Calculations on a Hf$_{As}$ center in alpha-diarsenic tritelluride (Wyckoff letter i, multiplicity 4, bonded to 6 Te, mean bond length 2.87 Å) with r2SCAN+rVV10 yield a distance from the Hf atom to its nearest neighbour, Te (charge +1) of 2.85 Å and a displacement of the Hf atom from the lattice site (charge +1) of 0.16 Å.